Computed values

substitutional C on an O site with added H near the amorphous HfO2/amorphous InGa3Zn2O8 interface, z = 6.8 Å into amorphous InGa3Zn2O8, with z = 0 at interface 2 by DFT-HSE06 (remark: one site in one model; a metastable level; includes a wider rearrangement of the stack; this method missed its lab check) → thermodynamic charge-state transition energy (+2/+1) measured from the valence band top of amorphous InGa3Zn2O8 1.45 eV, thermodynamic charge-state transition energy (0/-1) measured from the valence band top of amorphous InGa3Zn2O8 1.75 eV
amorphous InZnO_x (In/Zn = 1/2), In atom (bonded to 6 O; 3.56 Å from the defect) at an O vacancy holding one H (charge -1; as H on metal; the missing O was bonded to 4 Zn; nearest metals Zn at 1.7 Å, Zn at 1.7 Å, Zn at 1.9 Å, Zn at 2.3 Å and Zn at 3.2 Å) by DFT-r2SCAN (remark: such values missed their lab check, which had only other elements; a learned potential made the glass; it may ionize in a larger cell; metals trap two of the electrons, and in HSE06 such forms are almost never as stable as charge +1) → nuclear quadrupole interaction constant C_Q(¹¹⁵In) 265 MHz, ηQ 0.68